Computed values

| compound | space group | case | method | E(ε) − E(0) [meV atom⁻¹] | σ_uniaxial (tensile > 0) [GPa] |
|---|---|---|---|---|---|
| chalcopyrite CuInSe2 | I-42d | +1.5% uniaxial strain along [110] | PBE | 0.943 | 0.878 |